Calculated properties

Within DFT (r2SCAN), an In atom (bonded to 6 O; 2.58 Å from the defect) at interstitial H (charge -1; as a hydroxyl; nearest metals Ga at 2.4 Å, In at 2.5 Å, In at 2.6 Å, In at 2.6 Å and In at 2.9 Å) in amorphous In-Ga oxide (In:Ga = 2:1) (remark: not checked against measurements; a learned potential made the glass; it may ionize in a larger cell; metals trap two of the electrons, and in HSE06 such forms are almost never as stable as charge +1; without the cell's charged background, about 0.2 eV higher per unit of positive charge; with the core hole its sign may differ) is found to have an In 1s XPS binding energy shift (initial-state approximation) referenced to the mean of all In sites in the defect-free film of 0.28 eV and an In 1s binding energy shift without final-state effects, relative to the same atom in the absence of the defect of 0.15 eV.
The etch step (*N)2(*NH)SiF + HF(g) + NH3(g) → (*N)(*NH)SiF2 + *NH + NH3(g) (HF breaking the Si-N back bond (to *N), with NH3 as the proton's relay) on β-Si3N4(0001) surface with 6.0 NH2 and 6.0 NH groups per nm² (1.50 nm² cell) was studied in ωB97M-V//r2SCAN+rVV10 with a CCSD(T) cluster correction (remark: r2SCAN+rVV10 missed its lab check on barriers; a better way to the gas may need less; a higher saddle may lie on the way; the saddle covers only a later part of the step), where its largest cumulative energy rise from any state to a later one on the reaction and desorption pathway equals 1.22 eV.